RPBE//r2SCAN+rVV10 predicts that the reaction O-Al(NMe2)2* + H2O → O-Al(NMe2)(OH)* + HNMe2 (co-reactant's ligand exchange; following O-H* + Al(NMe2)3 → O-Al(NMe2)2* + HNMe2; the grafted Al is bonded to one O and one OH of the surface) on SiO₂(101) (α-cristobalite, 4.9 single silanols/nm²) (computational cell spanning 1.63 nm^2) (remark: not checked against measurements; other bonds change too) has a net energy change from isolated reactants to isolated products of -2.57 eV. rev-vdW-DF2 gives the reaction Rh(CH₂CHCH₂)(CO)₂* + O* → Rh(CH₂CHCH₂)(CO)* + CO₂* on Rh(211) precovered with 7.5 O per nm² (periodic surface cell of 1.07 square nanometres) (remark: the layer rearranges into a higher form than its reference, and a lower one may exist; the barrier may be too low, as DFT didn't follow the whole path; DFT didn't follow the whole path) a Rh–O distance in the transition state, breaking bond of 2.36 Å, a d(C–O) at the transition state for the incipient bond of 1.92 Å, a ν‡ (magnitude of the imaginary frequency, fixed slab) of 383 cm^-1, a q_ads(TS), net Bader charge of -0.59 e and a zero-point vibrational energy correction to the forward reaction barrier of -0.04 eV. r2SCAN+rVV10 gives the reaction CCTBA → CO* + C11H10Co2O5* (dissociative adsorption) on pristine W(110) surface (1.13 nm² simulation cell) (remark: not checked against measurements) a reaction energy relative to the separated reactants of -6.04 eV and a ΔE_rxn from the separated reactants to the product, at the most favourable site found of -8.98 eV. optB88-vdW//rev-vdW-DF2 predicts that Cu(P(CH3)3) adsorbed on Al-terminated θ-CuAl2(001) precovered with 10.9 Al per nm² (periodic surface cell of 1.83 square nanometres) (remark: the same calculation in rev-vdW-DF2 missed its lab check on clean surfaces) has a formation energy relative to Cu(s), CH₄(g), PH₃(g) and H₂(g) of -0.41 eV. harmonic transition-state theory on RPBE//rev-vdW-DF2 predicts that the dissociation of adsorbed Mo(CH₂CHCHCH₂)₃ into adsorbed Mo(CH₂CHCHCH₂)₂(CH₂CHCHCH) and H on O-precovered Mo(110) (11.4 O atoms per nm²) (periodic surface cell of 1.75 square nanometres) (remark: the layer has a lower arrangement that the search missed; a lower path may have been missed; any barrier to entering the layer is left out; may be too fast, as any rise to the separated fragments isn't counted) has a log10 of the unblocked reaction probability per gas-surface encounter at 300 °C (no blocking by the layer) of -10.0. r²SCAN gives an O atom (bonded to 1 Ga and 3 Zn; 1.71 Å from the defect) at an O vacancy holding two H (charge +2; as one H on metal and a hydroxyl; the missing O was bonded to 4 Zn; nearest metals Zn at 1.9 Å, Zn at 2.0 Å, Zn at 2.4 Å, Zn at 2.7 Å and Zn at 3.5 Å) in a-GaZnO (Ga:Zn = 1:5) (remark: not checked against measurements; a learned potential made the glass; without the cell's charged background, about 0.2 eV higher per unit of positive charge; with the core hole its sign may differ) an initial-state chemical shift of the O 1s binding energy from its mean in the defect-free film of -0.07 eV and a defect-induced initial-state shift in the O 1s binding energy of the same atom of 0.21 eV. G0W0@ωB97X-D3(BJ)//ωB97X-D3(BJ) predicts that gaseous Hf(SH) (name: (sulfanyl)hafnium) (remark: not checked against measurements) has a binding energy of the occupied level numbered 1 from the HOMO, degenerate sets counted once of 6.6 eV, a binding energy of the occupied level numbered 2 from the HOMO, degenerate sets counted once of 6.8 eV, a binding energy of the occupied level numbered 3 from the HOMO, degenerate sets counted once of 7.4 eV, a binding energy of the occupied level numbered 4 from the HOMO, degenerate sets counted once of 10.1 eV, a binding energy of the occupied level numbered 5 from the HOMO, degenerate sets counted once of 11.2 eV and a binding energy of the occupied level numbered 6 from the HOMO, degenerate sets counted once of 13.9 eV. LAK on r2SCAN geometries gives an O atom (bonded to 2 In and 2 Zn; 2.85 Å from the defect) at an O vacancy holding two H (charge 0; as two H on metals; the missing O was bonded to 2 In, 1 Ga and 1 Zn; nearest metals In at 2.0 Å, Ga at 2.3 Å, Zn at 2.6 Å, In at 2.6 Å and Zn at 3.5 Å) in low-density amorphous InGaZnO₄ (4.75 g/cm³) (remark: such values missed their lab check; a learned potential made the glass; includes a lasting rearrangement of the glass; the sign means little, as η is near 1) a nuclear quadrupole coupling constant C_Q of ¹⁷O of -1.57 MHz.